First-principles data

Q: What does ωB97M-V//r2SCAN+rVV10 give for the reaction Ga* + 3 F* + 2 Ga(NMe2)3(g) → Ga vacancy + 3 GaF(NMe2)2(g) at a top Ga atom (originally bonded to 6 F) on GaF3(01-12) (6-fold coordinated site) (2.01 nm² supercell) (remark: r2SCAN+rVV10 missed its lab check on which materials etch)?
A: The overall reaction energy, normalised to the number of atoms removed is 3.71 eV.

Q: What does DFT-r2SCAN give for an O atom (bonded to 1 In and 2 Ga; 2.72 Å from the defect) at an O vacancy holding one H (charge -1; as H on metal; the missing O was bonded to 3 In and 1 Ga; nearest metals Ga at 2.0 Å, In at 2.3 Å, In at 2.3 Å, In at 2.4 Å and Ga at 2.8 Å) in amorphous phase of In-Ga-Zn-O with 2:3:1 cation stoichiometry (remark: not checked against measurements; a learned potential made the glass; it may ionize in a larger cell; metals trap two of the electrons, and in HSE06 such forms are almost never as stable as charge +1; includes a lasting rearrangement of the glass; without the cell's charged background, about 0.2 eV higher per unit of positive charge; with the core hole its sign may differ)?
A: The ΔEB(O 1s, initial state) with respect to the pristine-film O average is -0.13 eV and the initial-state oxygen 1s core-electron binding energy minus that of the same atom without the defect is 0.14 eV.